crystal  symmetry  system  method  remark  result
orthorhombic TiCl2  Fmm2  -  HSE06+D3  -  computed band gap Eg 1.3 eV
tetragonal Ir3Si  I4/mcm  substitutional bismuth impurity at the iridium site (12-fold site), 1 out of 24  DFT (PBEsol)  -  density of states within about 0.4 eV of the Fermi energy 0.510 states/eV per atom
Ir3Rh  I4/mmm  (100) surface, 5.7 Å film  HISS  doubtful  density of states within about 0.2 eV of the Fermi energy 0.971 states/eV per atom
orthorhombic KMnO4 (001)  Pnma  slab thickness = 3.7 Å  hybrid DFT (HSE06)  -  surface energy per unit area 0.1 J/m2
BaSi2  P4332  (001) surface, 5.0 Å film  DFT (PBEsol)  -  workfunction 3.1 eV
trigonal Tl2ZrF6 (10-10)  P-3m1  slab thickness = 10.5 Å  vdW-DF3-opt2  doubtful: it includes the strain energy of another functional's geometry  surface energy per unit area 0.2 J/m2
monoclinic Zr2TiC2 (010)  C2/m  slab thickness = 4.7 Å  DFT (r2SCAN)  -  density of states within about 0.2 eV of the Fermi energy 0.688 states/eV per atom
KFeCl4  P21/c  -  DFT (LDA)  -  magnetic moment 0.8 μB per atom
AuCoS2  P2/c  -  DFT (PBEsol)  -  formation energy per atom -0.4 eV atom⁻¹
monoclinic MgZn3S2Se2  Pm  -  DFT (PBEsol)  -  computed maximum bandgap in the neighbourhood of the Fermi energy 1.734 eV; computed HOMO-LUMO gap 1.734 eV
scheelite LuVO4  -  substitutional titanium impurity at the vanadium site, 1 out of 4  DFT (r2SCAN)  -  net spin magnetic moment per cell 1 μB; maximum spin magnetic moment on a single atom 0.159 μB
trigonal In4P3As  P3m1  substitutional sulfur impurity at the arsenic site (site 1 of 2), 1 out of 6  DFT (r2SCAN)  -  unit-cell edge length a 4.211 Å; c-axis length 27.57 Å; mean dopant–neighbour distance over the 4 closest atoms 2.641 Å; relative change in mean atomic volume 0.179 %
rhombohedral La2PtAl  R3m  substitutional tin impurity at the aluminum site, 1 out of 8  hybrid DFT (HSE06)  -  ΔE_sub -0.4 eV
orthorhombic RuNi4 (001)  Immm  slab thickness = 6.2 Å  DFT (r2SCAN)  -  mean nearest-neighbour (NN) spacing 2.409 Å; slab thickness between the outermost nuclei 4.781 Å; min. internuclear distance 2.390 Å
BaYIn2  P4/mmm  (110) surface, 5.5 Å film  DFT (r2SCAN)  -  density of states within about 0.2 eV of the Fermi energy 0.802 states/eV per atom
SrO4Cl2  -  ultrathin sheet  hybrid DFT (HSE06)  -  E_vac − E_CBM 1.1 eV
tetragonal Y2CoZn (110)  P4/mmm  slab thickness = 7.2 Å  BLYP  doubtful: it includes the strain energy of another functional's geometry  surface energy per unit area 1.0 J/m2
zircon ScVO4  -  substitutional tantalum impurity at the vanadium site, 1 out of 6  DFT (PBEsol)  -  ΔE_sub -0.4 eV
tetragonal AgCu3 (110)  P4/mmm  slab thickness = 7.6 Å  DFT (PBEsol)  -  surface energy per unit area 1.5 J/m2
hexagonal IrCo (11-20)  P-6m2  slab thickness = 5.3 Å  DFT (LDA)  -  density of states within about 0.2 eV of the Fermi energy 1.582 states/eV per atom; spin polarization around the Fermi energy -21.54 %; maximum spin magnetic moment on a single atom 1.717 μB
CoCuAl12  Cmmm  -  EAM (force field)  -  B0 83 GPa
MnPd2Ga  -  slab model of the (100) surface, approximately 8 Å in thickness, {110}-oriented with respect to the parent tetragonal axes  hybrid DFT (HSE06)  doubtful  density of states within about 0.2 eV of the Fermi energy 0.317 states/eV per atom; spin polarization around the Fermi energy -6.36 %
chalcopyrite CdSiSb2  -  -  hybrid DFT (HSE06)  -  B0 52 GPa
orthorhombic Ca6Ir6AlGa2  Immm  -  MS1  -  computed band gap Eg 0.0 eV